crystal; theory; remark; electron injection barrier [eV]; hole injection barrier [eV]
Y3Ge5/GaN(0001) contact; r2SCAN with HSE06 band edges; this method failed its lab check; 1.91; 1.24